Simulation summary

According to transition-state theory on r²SCAN+rVV10 (no better than guessing on published processes), the initial uptake of pentakis(dimethylamido)tantalum with no inhibitor on bare Cu(111) versus amorphous Si3N4 with 4.3 NH2 and 4.3 NH per nm² (precursor at 10 Pa) (remark: this method missed its lab check on sticking probabilities; first steps on ideal surfaces, not a film's selectivity; one patch of a glass that a learned potential made; the slab has a lower form; this approach missed its lab check on selectivity; uptake on Cu(111) may be too high) has a log10 of the uptake rate on Cu(111) over that on Si3N4 (150 °C) of 2.9, a log10 of the uptake rate on Cu(111) over that on Si3N4 (250 °C) of 3.8 and a log10 of the uptake rate on Cu(111) over that on Si3N4 (350 °C) of 4.1.